Calculated properties

Within rev-vdW-DF2, H elimination from cyclo[CH2CH2CH2CH2CH2CH2]* to give cyclo[CH2CH2CH2CH2CH2CH]* + H* on the Si-terminated (112) face of tetragonal MoSi2 is found to have a transition-state C–H bond length for the bond being broken of 1.48 angstrom, a magnitude of the imaginary frequency at the transition state in the rigid-slab approximation of 1224 1/cm, a Q_ads^TS (Bader, net) of -0.38 e and a change in forward activation energy on including zero-point energy of -0.16 eV.
The reaction O-H* + EtI → O-C2H5* + HI (EtI = iodoethane) on amorphous HfO2 with 6.7 OH per nm² (1.19 nm² cell) was studied in optB88-vdW//r2SCAN+rVV10 (remark: not checked against measurements; one patch of a glass that a learned potential made), where its reaction energy with the products still adsorbed, referenced to the separated reactants equals -0.22 eV, its E(separated products) − E(separated reactants) equals 0.26 eV and its desorption energy of the gaseous by-product equals 0.47 eV.
the fluorine-on-oxygen substitutional defect in amorphous indium-gallium-zinc oxide (In:Ga:Zn molar ratio of 10:1:1) (at an O site originally bonded to Ga at 1.84 Å, In at 2.04 Å, In at 2.14 Å, Fermi level at the conduction band minimum, against ½F2 and ½O2) was studied in HSE06 (relaxed in HSE06) (remark: a learned potential made the glass; not checked against measurements; one site in one model; includes a lasting rearrangement of the glass), where its energy required to form the defect in charge state -1 equals 0.51 eV.
Within r2SCAN+rVV10, the reaction BuSH → SBu* + H* (by S-H scission; BuSH = butanethiol) on bare ruthenium(0001) (1.01 nm² cell) is found to have a d_TS(S–H) of the bond cleaved in the reaction of 1.40 angstrom, a lower bound on the imaginary frequency along the reaction coordinate at the transition state of 40 1/cm and a zero-point energy of the transition state less that of the separated reactants of -0.03 eV.
A titanium interstitial in diamond (carbon) (neutral) was studied in r2SCAN, where its Ti self-force constant along the softest principal axis equals 54.1 eV/Å², its middle eigenvalue of the on-site force-constant matrix of Ti equals 54.1 eV/Å² and its on-site IFC of Ti (stiffest axis) equals 106 eV/Å².
Within ωB97X-D3(BJ), gaseous BeF2⁺ (doublet, cation of: beryllium difluoride) is found to have a zero-point vibrational energy of 0.129 eV.
P42/nmc-phase HfO2 whose cation sites are 6.25% Al and whose O sites are 1.56% vacant, the vacancies compensating the dopant (clamped to the polar phase's (001) plane at -3% biaxial strain, in its own lowest orientation, one quasi-random Hf30Al2O63 cell) was studied in r2SCAN (remark: the same calculation in r2SCAN+rVV10 missed its lab check; the tetragonal cell is distorted, and is tetragonal only on average), where its ΔE vs. polar Pca21 film equals -3.8 meV per formula unit.
Within ωB97M-V//ωB97X-D3(BJ), the vapor-phase elimination of atomic H from CHF2I to give CF2I (remark: not checked against measurements) is found to have a bond dissociation energy at 0 K of 4.17 eV.
e + SiH2(THF) → SiH2⁻ + THF (dissociative attachment, gas phase) (thf: tetrahydrofuran) was studied in CCSD(T)//ωB97X-D3(BJ) (remark: not checked against measurements), where its thermochemical threshold at 0 K equals -0.14 eV.
Within r2SCAN molecular dynamics, the recoil ejection of H from the surface of initially adsorbate-free W(110) slab with H added at an areal density of 3.5 nm⁻² (kick along the outward normal to the H atom, which has 3 H-W bonds to the surface and is outermost, 0.85 nm² cell at 0 K, one trajectory after a recoil of 3.352 eV) is found to have a largest force drawing H back toward the surface of 2.08 eV/Å, a vertical distance risen by H at the point of strongest force of 0.98 angstrom, an emission angle with respect to the normal at the moment the hydrogen escapes the surface of 26 degrees, a lateral kinetic energy of the H atom as it clears the surface of 0.04 eV, an instantaneous kinetic energy of the substrate atoms as the H breaks clear of 0.01 eV and a maximum displacement magnitude among slab atoms when the H recoil has just cleared the surface of 0.02 angstrom.
Within optB88-vdW//r2SCAN+rVV10, the reaction Ru(tmm)(CO)3 → Ru(tmm)(CO)2* + CO* (Ru(tmm)(CO)3 = tricarbonyl(trimethylenemethane)ruthenium) at a full inhibitor layer of butanethiol (bound by BuSH → C4H9S* + ½ H2; 6.1 per nm²), less one molecule per cell, on bare cobalt(0001) (1.47 nm² cell) (remark: not checked against measurements; a spectator ligand has slipped on or left its metal) is found to have a reaction energy with the products still adsorbed, referenced to the separated reactants of 0.51 eV.
the gas-phase dissociative electron attachment e⁻ + Sn(tBu)(NMe2)2 → Sn(tBu)(NMe2)⁻ + NMe2 was studied in PBE0-D3(BJ)//ωB97X-D3(BJ) (remark: not checked against measurements), where its thermochemical threshold at 0 K equals 0.50 eV.
Within PBEsol ΔSCF on HSE06 geometries, an O atom (bonded to 2 Si at 1.61 to 1.62 Å with an angle of 157°; 4.6 Å into the amorphous SiO2 from the interface) in a stack of SiO2 on Si(001) under 1.5% biaxial tension (remark: atoms' shifts narrowly missed their lab check; one small model of the interface) is found to have a ΔE_B(O 1s) referenced to the average line position inside the a-SiO2 layer of 0.10 eV, an initial-state ΔBE(O 1s) vs. mean line in the a-SiO2 interior of 0.18 eV and a final-state contribution to the O 1s core-level shift relative to the mean line inside the amorphous SiO2 of -0.08 eV.
SiMe3(OEt) adsorbed on amorphous SiO2 with 2.1 OSiMe3 and 2.1 OH per nm² (coverage 0.69 per nm², intact) was studied in HSE06-D3//r2SCAN+rVV10 (remark: not checked against measurements; one small patch, and a learned potential made the glass; the surface is metastable, as it has a lower form), where its adsorption energy E_ads (negative = exothermic) equals -1.12 eV.
Within LDA, wurtzite Al0.75Sc0.25N with 8.33% Lu on the cation sublattice (stress-free, one quasi-random Al32Sc12Lu4N48 cell) is found to have a low-frequency dielectric constant for E ⊥ c, clamped cell of 9.80 and a static dielectric constant along c at fixed strain of 13.65.
Within rev-vdW-DF2, an adlayer of atomic Al on Al-terminated θ-CuAl2(001) (1.46 nm² cell) is found to have a Φ(θ = 0.7 nm⁻²) of 4.20 eV, an adsorbate Bader charge, averaged over the adlayer, at 0.7 adsorbates/nm² of 0.09 e, a Φ(θ = 10.9 nm⁻²) of 4.33 eV, an adsorbate Bader charge, averaged over the adlayer, at 10.9 adsorbates/nm² of 0.13 e, a Φ(θ = 13.7 nm⁻²) of 4.33 eV and an adsorbate Bader charge, averaged over the adlayer, at 13.7 adsorbates/nm² of 0.09 e.